Simulation summary

At the transition-state theory on r2SCAN+rVV10 level, the reaction La-O-H* + Ti(OMe)4 → La-O-Ti(OMe)3* + MeOH (next cycle's ligand exchange; following O-H* + LaCp3 → O-La(C5H5)2* + CpH and then O-La(C5H5)2* + H2O → O-La(C5H5)(OH)* + CpH and then O-La(C5H5)(OH)* + H2O → O-La(OH)2* + CpH; the grafted La is bonded to two O and two OH of the surface) on α-cristobalite SiO2(101) with a single-silanol density of 4.9 nm⁻² (A_cell = 1.63 nm²) (remark: this method missed its lab check on barriers; the products lie above the transition state; the starting surface has a lower form) shows a log10 surface reaction rate constant (s⁻¹, from the adsorbed state, 100 °C) of 3.1, a log10 surface reaction rate constant (s⁻¹, from the adsorbed state, 200 °C) of 5.1, a log10 surface reaction rate constant (s⁻¹, from the adsorbed state, 300 °C) of 6.4 and a log10 surface reaction rate constant (s⁻¹, from the adsorbed state, 400 °C) of 7.3.